DFT results

* LiCr5Se8 (space group C2/m): r²SCAN density 5.31 g/cm³, energy above competing phases 65 meV/atom, cohesive energy 3.65 eV/atom, states at Fermi level 0.27 per eV per atom
* TbAu2Cd (space group Fm-3m, cubic): r²SCAN density 13.28 g/cm³, states at Fermi level 0.509 per eV per atom
* PbOs2O6 (space group R32, rhombohedral): r²SCAN density 9.90 g/cm³, energy above competing phases 130 meV/atom, cohesive energy 5.07 eV/atom
* Ge2SiO6 (space group Cm): r2SCAN+rVV10 density 4.59 g/cm³, cohesive energy 5.50 eV/atom
* TbTaB4 (space group P6/mmm, hexagonal): GGA-PBE density 10.15 g/cm³, states at Fermi level 0.14 per eV per atom
* (C6H2O2Cl2)(Br2) (space group P-1): r²SCAN density 2.15 g/cm³, energy above competing phases 288 meV/atom, cohesive energy 4.55 eV/atom
* Eu2NBr2 (space group P-3m1, trigonal): GGA-PBE density 5.73 g/cm³, energy above competing phases 103 meV/atom, cohesive energy 3.89 eV/atom, states at Fermi level 1.54 per eV per atom
* Li17Sr2 (space group C2/m, monoclinic): r²SCAN density 1.02 g/cm³, energy above competing phases 10 meV/atom, cohesive energy 1.59 eV/atom, states at Fermi level 0.49 per eV per atom
* LiZnFeF6 (space group P-421m, tetragonal): r2SCAN+U density 4.04 g/cm³, energy above competing phases 23 meV/atom
* SrAgP (space group I41md, tetragonal): r²SCAN density 5.29 g/cm³, energy above competing phases 61 meV/atom, cohesive energy 3.51 eV/atom
* Pr3MgBi5 (space group P63/mcm, hexagonal): r²SCAN density 9.13 g/cm³, energy above competing phases 93 meV/atom, states at Fermi level 0.57 per eV per atom
* vanadium monoantimonide (space group Cmcm, orthorhombic): r²SCAN density 6.82 g/cm³, cohesive energy 3.88 eV/atom, states at Fermi level 0.18 per eV per atom
* TaO2Cl2 (space group Cccm, orthorhombic): r2SCAN+rVV10 density 5.06 g/cm³, energy above competing phases 22 meV/atom, cohesive energy 5.51 eV/atom
* K2MnTiCl6 (space group Pmc21, orthorhombic): r2SCAN+U density 2.48 g/cm³, energy above competing phases 12 meV/atom
* potassium tetraselenoantimonate (space group I-43m, cubic): r2SCAN+rVV10 density 3.70 g/cm³, energy above competing phases -29 meV/atom, cohesive energy 3.07 eV/atom
* CsTl3F4 (space group Cm): r²SCAN density 7.12 g/cm³, cohesive energy 3.42 eV/atom